## Pd (100) on a BeO (10-10) substrate, fit 4
r²SCAN+rVV10 results
smallest cross-interface atomic separation: 2.18 Å
interface dipole potential step ΔV: 0.694 eV

## Ni (100) on a MoO3 (100) substrate
r²SCAN+rVV10 results
smallest cross-interface atomic separation: 1.89 Å
interface dipole potential step ΔV: -1.45 eV